Crystal & System & Theory & Remark & Work function Φ of the uncoated substrate [eV] \\
\hline
bare (110)-oriented tantalum surface & ordered monolayer of the phosphonic acid C12H11O3P (R-PO(OH)2 → RPO3H* + ½ H2, R = biphenyl-4-yl), 5.21 molecules per nm², 2 per cell & optB88-vdW on rev-vdW-DF2 geometries & not checked against measurements; noisy by about 0.05 eV & 4.99 \\
bare (111)-oriented iridium surface & ordered monolayer of the alkyne C8H6 (R-C≡CH → RCC* + ½ H2, R = phenyl), 4.49 molecules per nm², 2 per cell & rev-vdW-DF2 & not checked against measurements & 5.79 \\